DFT-PBEsol gives trigonal Sc2CdGa3 (No. 156) (remark: without LO-TO splitting) a highest Γ-point phonon frequency of 242 cm⁻¹.
DFT-r2SCAN gives Na2PbGeBr6 (R3) (at 3 GPa) (remark: without LO-TO splitting) a highest Γ-point phonon frequency of 202 cm⁻¹.
DFT-r2SCAN gives orthorhombic Si2CN4 (No. 41) (+1.5% shear strain between [001] and [100]) (remark: without LO-TO splitting) a highest Γ-point phonon frequency of 2336 cm⁻¹.
DFT-PBEsol gives hexagonal Ti2RhPtPb2 (No. 187) (remark: without LO-TO splitting) a highest Γ-point phonon frequency of 216 cm⁻¹.
GAM gives cubic BaSrAgBi (No. 216) (at 4 GPa) (remark: without LO-TO splitting) a highest Γ-point phonon frequency of 114 cm⁻¹.
MEAM (force field) gives L12 TiCo3 (No. 221) (+1.5% biaxial strain in the (001) plane) (remark: without LO-TO splitting) a highest Γ-point phonon frequency of 274 cm⁻¹.
rVV10 predicts that monoclinic Sc3BiSeTe5 (No. 8) (+1% biaxial strain in the (100) plane) (remark: without LO-TO splitting) has a highest Γ-point phonon frequency of 237 cm⁻¹.
DFT-PBEsol gives GdYIr3Ga (R3m) (remark: without LO-TO splitting) a highest Γ-point phonon frequency of 278 cm⁻¹.
r2SCAN+rVV10 gives hexagonal SnMgSeTe (No. 186) (remark: without LO-TO splitting) a highest Γ-point phonon frequency of 292 cm⁻¹.
DFT-PBEsol predicts that cubic HfTiMoPd (No. 216) (remark: without LO-TO splitting) has a highest Γ-point phonon frequency of 232 cm⁻¹.
DFT-PBEsol predicts that cubic MnZn12 (No. 204) (on the lattice of MnAl12) (remark: without LO-TO splitting) has a highest Γ-point phonon frequency of 203 cm⁻¹.
BEEF-vdW predicts that rhombohedral H3SBr (No. 160) (-1.5% uniaxial strain along [1-100]) (remark: doubtful: it relaxed to a cell whose proportions differ from the given one's by over 8%; without LO-TO splitting) has a highest Γ-point phonon frequency of 2188 cm⁻¹.